| crystal | symmetry | method | direction-averaged optical dielectric constant | zero-frequency electronic refractive index (directional average) |
|---|---|---|---|---|
| C₃H₉IPb | P2₁/m | SG4 | 3.669 | 1.915 |